Crystal	System	Theory	Density of states within about 0.2 eV of the Fermi level [states/eV per atom]	Spin polarisation near the Fermi level [%]	Largest spin moment on one atom [μB]
Hf3VS8	two-dimensional crystal	PBEsol	0.339	97.08	0.984